First-principles data

Q: What does DFT (r2SCAN) give for ordered Sr$_{1.5}$Ca$_{0.5}$AuP [Cm]?
A: The elastic Debye temperature is 190.5 K.

Task: estimate the hybrid DFT (HSE06) result for Cu$_3$AsSe$_4$ [I-42m].
Answer: density of states within about 0.4 eV of the Fermi level 0.119 states/eV per atom

Task: estimate the r²SCAN+D3(BJ) result for TaMo$_3$S$_6$Te$_2$ [Cm].
Answer: density 6.305 g/cm³, mean distance to the nearest neighbour 2.462 Å, lattice constant a 26.58 Å, lattice constant b 3.245 Å, lattice constant c 5.710 Å and β of the conventional cell 101.5 °

Task: estimate the DFT-PBEsol result for a (001) film of La2SnO (about 9 Å thick (on the ordered crystal's own axes), with Pr for the outermost La).
Answer: magnetic moment 0.51 μB per atom